Calculated properties

## Al3PAsSb (space group P3m1)
PW91 results
calculated electronic band gap: 0.55 eV